Crystal & Symmetry & Case & Functional & Remark & Result \\
\hline
Ta2AlC & P63/mmc & Zn migration by the vacancy mechanism, on Al's site, paired with a vacancy of Al & RPBE on r2SCAN geometries & the same calculation in r2SCAN missed its lab check; diffusion in real samples may be far faster & activation energy of diffusion with equilibrium vacancies (against bulk Al) 3.40 eV \\
orthorhombic nickel monosilicide & Pnma, No. 62 & mode I cleavage on (100), MnP prototype, lattice b < a < c, step-terminated cut, 6.49 × 6.49 Å cell, cell angle 118° & r2SCAN meta-GGA & not checked against measurements; may depend on the slab's thickness & relaxed work of separation (both faces together, for the lowest structure found in r2SCAN) 4.28 J/m² \\
amorphous In-Ga-Zn oxide (In:Ga:Zn = 3:1:1) & - & O atom (neighbours In at 2.14 Å (which has 5 O), In at 2.32 Å (6 O), In at 2.34 Å (6 O), In at 2.41 Å (6 O)), defect-free, quenched sample 6, 1 eV broadening, energy scale calibrated to ZnO's measured peak & r2SCAN with half a core hole & such values missed their lab check; a learned potential made the glass & onset of the O K-edge absorption (where the cross-section reaches 0.25 Mb) 530.74 eV; centroid of the O K-edge absorption (over 528 to 548 eV) 537.85 eV; peak energy of the O K-edge absorption (1st of 2 peaks) 533.4 eV; peak energy of the O K-edge absorption (2nd of 2 peaks) 538.5 eV \\
amorphous GeSe2 & - & reaction Ge-Se + HBr → Ge-Br + H-Se of one molecule with one Ge-Se bond, at one 2.39 Å bond picked for a low transition state, with the attacked Ge bonded to 4 Se, and the leaving Se to 2 Ge at an angle of 103° to the bond & transition-state theory on r2SCAN+rVV10 & not checked against measurements; a learned potential made the glass; the highest of 3 saddles; a higher saddle may lie on the way; no tunnelling or back reaction & log10 of the prefactor in s⁻¹ (including the zero-point term, 25 °C) 12.9; log10 of the rate constant in s⁻¹ (once the molecule is beside the bond, 400 °C) 8.9; log10 of the prefactor in s⁻¹ (including the zero-point term, 400 °C) 12.8; log10 of the rate constant in s⁻¹ (once the molecule is beside the bond, 900 °C) 10.6; log10 of the prefactor in s⁻¹ (including the zero-point term, 900 °C) 12.8 \\
bare Ta(110) slab & - & O atom (bonded to H and C, and to 2 Ta of the surface) of intact adsorbed HCOOH, coverage = 0.81/nm2 & r2SCAN ΔSCF on r2SCAN+rVV10 geometries & - & core-level O 1s binding energy (from the Fermi level, calibrated to one measured line) 534.23 eV \\
monolayer AlGaSSe$_2$ in the α-In$_2$Se$_3$ structure (bottom to top: Se-Al-S-Ga-Se) & - & the polar form is the one with its fourfold metal below, in a form with sixfold metals and the middle anion off-centre, on its own relaxed lattice & DFT-LDA & not checked against measurements & energy relative to the polar form -49.90 meV per 5-atom cell \\
gallium nitride & - & complex of Mn at the Ga position and Cd at the Ga position, charge 0, spin 3/2, about Cs symmetry, nucleus: Ga with 4 N at 1.94 to 1.95 Å, 3.22 Å from the atom with the most spin, mean of 2 alike & DD-PBE0 on HSE06 geometries & - & quadrupole coupling eQVzz/h of ⁶⁹Ga 4.15 MHz; net spin on the atom (in its Voronoi cell) 0.013 electrons \\
Q³ α-cristobalite SiO$_2$(101) surface (4.9 SiOH nm⁻²) & - & band of the torsion of OH bonded to Si (one mode per cell) at the reacting site before the step O-Hf(OMe)3* + H2S → O-Hf(OMe)2(SH)* + MeOH (earlier: Hf(OMe)4 monomer binds at O-H and loses OMe as MeOH), cell area 1.6 nm² & r2SCAN+rVV10 & such values missed their lab check in r2SCAN+rVV10 & harmonic wavenumber 776 cm-1; harmonic wavenumber with D in place of H 554 cm-1 \\
single Mn adatom on Ti(0001) with both in-plane lattice constants reduced by 1.5% & - & - & transition-state theory on RPBE with PBEsol's prefactor & not checked against measurements; the adatom is metastable, as it's lower once it enters or rearranges the surface; functionals disagree on its spin; only a scale, as the barrier is under 3 kT & rate per path of hopping in the easiest direction (25 °C) 3.1e+12 s⁻¹; rate per path of hopping in the easiest direction (100 °C) 3.4e+12 s⁻¹; rate per path of hopping in the easiest direction (250 °C) 3.8e+12 s⁻¹; rate per path of hopping in the easiest direction (400 °C) 4e+12 s⁻¹ \\
diamond(001)-2×1 with the rest of the surface covered by H & - & reaction PH3(g) → PH2* + H* (dissociative adsorption) at the two atoms of one dimer (bare C and bare C), 1.01 nm² surface cell & transition-state theory on r2SCAN+rVV10 & this method missed its lab check on barriers; a lower path may exist & log10 of the rate of crossing the barrier in s⁻¹ (from the gas at 1 Torr, per free site, 700 °C) 3.6; log10 of the rate of crossing the barrier in s⁻¹ (from the gas at 1 Torr, per free site, 900 °C) 3.7; log10 of the rate of crossing the barrier in s⁻¹ (from the gas at 1 Torr, per free site, 1100 °C) 3.8 \\
freestanding (110)-oriented rutile TiO$_2$ (P42/mnm) film 6 cation layers thick & - & unpassivated slab, 2×1 in-plane supercell, 1 Zn in place of Ti and 1 missing O per 38 Å², dopants in the second cation plane & LDA on r2SCAN+rVV10 geometries & not checked against measurements & solution energy (taking up wurtzite ZnO and giving off rutile TiO2) 1.780 eV per Zn; change on doping in the vacuum-level step (face near the dopants minus far face) 0.45 eV \\
amorphous Al$_2$O$_3$ with 7.2 OH groups/nm² & - & C atom (in C12H33N4Zr; bonded to 2 H, N and C; one of 4 alike) of reacted Zr(NEtMe)4 (turned into C12H33N4Zr (with H from the slab, on O)), coverage = 0.45/nm2 & HSE06 ΔSCF on r2SCAN+rVV10 geometries & its lab check passed, but had no case like this; one small patch, and a learned potential made the glass; the surface is metastable, as it has a lower form; other products may be lower & core-level C 1s binding energy (from the vacuum level of the adsorbate-free surface, calibrated to one measured line) 290.85 eV \\
Mg at the Σ19 (331)[1-10] symmetric tilt grain boundary in fcc Al & - & 1.15 solute atoms per nm² & DFT (PBEsol) & the same calculation in r2SCAN missed its lab check & segregation energy from its most stable site in bulk Al (negative if bound) (most stable site) -0.22 eV \\
gas-phase reaction Sn(CH$_3$)$_4$ + HI → Sn(CH$_3$)$_3$I + CH$_4$ & - & - & transition-state theory with Eckart tunneling on ωB97M-V//ωB97X-D3(BJ) & this method missed its lab check on rates & log10 of the rate constant in cm³ molecule⁻¹ s⁻¹ (100 °C, high-pressure limit) -24.2; log10 of the rate constant in cm³ molecule⁻¹ s⁻¹ (200 °C, high-pressure limit) -21.9; log10 of the rate constant in cm³ molecule⁻¹ s⁻¹ (300 °C, high-pressure limit) -20.3; log10 of the rate constant in cm³ molecule⁻¹ s⁻¹ (400 °C, high-pressure limit) -19.1 \\
a free-standing (101) film of 6 cation layers cut from tetragonal (P42/nmc) ZrO2 & - & indexed on a 3.6 × 3.6 × 5.2 Å cell, bare, doped with 2 Dy for Zr and 1 O vacancy per 45 Å² cell, dopants in the middle layers & LDA on r2SCAN+rVV10 geometries & not checked against measurements; the doped film is only metastable & solution energy (taking up bixbyite Dy2O3 and giving off monoclinic ZrO2) -0.218 eV per Dy; magnitude of the change on doping in the vacuum-level step 0.04 eV \\
amorphous Si2N2O & - & reaction Si-N + HCl → Si-Cl + H-N of one molecule with one Si-N bond, at one 1.73 Å bond picked for a low transition state, with the attacked Si bonded to 1 O and 3 N, and the leaving N to 3 Si at angles of 93° and 156° to the bond & r2SCAN on r2SCAN+rVV10 geometries & the same calculation in r2SCAN+rVV10 missed its lab check on reaction energies; a learned potential made the glass; the attacked bond doesn't fully break & reaction energy (from the free gas and the empty glass, negative if favourable) 0.35 eV \\
wet-chemical scission of the organosilicate low-k model compound Si(CH$_3$)(OH)$_2$–OSi(OH)$_3$ at its Si–O bond by HF$_2$⁻ plus NH$_4$⁺ in aqueous medium & - & extra explicit H2O: 3, etchant: 1 mol/L, preassociated, mechanism: associative & r2SCAN-D4/SMD//B3LYP-D4 & this method missed its lab check; the change with temperature is unreliable & log10 of the Eyring rate per bond in s⁻¹ (80 °C, 1 mol/L of preassociated etchant) 4.5 \\
elementary step *CH$_3$CH(CH$_3$)OH → *CH$_3$CH(CH$_2$)OH + *H on Ru(0001) in the presence of 1.9 adsorbed MeCp per nm² & - & surface cell area 1.59 nm² & rev-vdW-DF2 & - & C-H distance in the transition state (breaking bond) 1.53 Å; magnitude of the transition state's imaginary frequency (rigid slab) 1032 cm-1; net Bader charge on the adsorbate in the transition state -0.21 e; zero-point correction to the forward barrier -0.17 eV \\
amorphous In-Ga-Zn-O (In:Ga:Zn = 5:1:6) & - & Zn atom (bonded to 4 O; 3.50 Å from the defect) at an O vacancy (charge 0; the missing O was bonded to 3 In; nearest metals In at 1.5 Å, In at 2.2 Å, In at 2.6 Å, In at 3.5 Å and Zn at 3.5 Å) & HSE06 on r2SCAN geometries & such values missed their lab check; a learned potential made the glass; includes a lasting rearrangement of the glass & quadrupole coupling C_Q of ⁶⁷Zn 16.2 MHz \\
In-Zn-O in the amorphous phase (In:Zn at. ratio 2:1) & - & In atom (bonded to 5 O; 2.75 Å from the defect) at two interstitial H from a split H2 (charge 0; as one H on metal and a hydroxyl; the metals nearest to either H are Zn at 1.6 Å, Zn at 2.4 Å, In at 2.5 Å, Zn at 2.6 Å and In at 2.7 Å) & r2SCAN meta-GGA & not checked against measurements; a learned potential made the glass; with the core hole its sign may differ & initial-state In 1s binding-energy shift (relative to its element's mean in the defect-free film) -0.01 eV; initial-state In 1s binding-energy shift (relative to the same atom without the defect) -0.03 eV \\
adsorbate-free Co(0001) surface & - & ordered monolayer of the phosphonic acid C11H26NO3P (R-PO(OH)2 → RPO3H* + ½ H2, R = 11-aminoundecyl), 3.81 molecules/nm², 1 per cell & optB88-vdW on rev-vdW-DF2 geometries & not checked against measurements & reaction energy per molecule (from the uncoated surface and the gas, negative if favourable) -3.07 eV \\
non-crystalline In$_2$O$_3$ & - & O atom (bonded to 3 In; 2.83 Å from the defect) at an O vacancy (charge 0; the missing O was bonded to 4 In; nearest metals In at 1.9 Å, In at 2.0 Å, In at 2.4 Å, In at 2.5 Å and In at 3.6 Å) & r2SCAN meta-GGA & not checked against measurements; a learned potential made the glass; it may ionize in a larger cell; with the core hole its sign may differ & initial-state O 1s binding-energy shift (relative to its element's mean in the defect-free film) -0.04 eV; initial-state O 1s binding-energy shift (relative to the same atom without the defect) 0.08 eV \\
beta-silicon nitride & - & C at the Si position, total spin moment of 1 μB in the -1 charge state and 0 μB in the -2 charge state & HISS & one charge is never the lowest (negative U); from an extrapolated curve; such barriers missed their lab check, and real ones can be far lower & classical capture barrier from the configuration-coordinate curves (hole capture at charge -2) 1.56 eV \\
InF$_3$(01$\bar{1}$2) & - & reaction In* + 3 F* + H2O(g) → In vacancy + InF2(OH)(g) + HF(g) at a top In atom (originally bonded to 6 F), 1.17 nm² surface cell & r2SCAN+rVV10 & this method missed its lab check on which materials etch & overall reaction energy per atom removed 5.32 eV \\